Simulation summary

compound & case & method & remark & closest approach of the molecule's O to any surface H atom [Å] & closest approach of the molecule's H to any surface N atom [Å] & closest approach of the molecule's H to any surface O atom [Å] & net molecular charge in the adsorbed state (Bader partitioning) [e] \\
\hline
amorphous SiO2 with 4.1 OH per nm² & H2O adsorbed on a full inhibitor layer of benzotriazole (bound by benzotriazole + OH* → C6H4N3* + H2O; 2.1 per nm²), 1.45 nm² cell & r²SCAN+rVV10 & one patch of a glass that a learned potential made; the slab has a lower form & 1.53 & 1.81 & 1.89 & 0.01 \\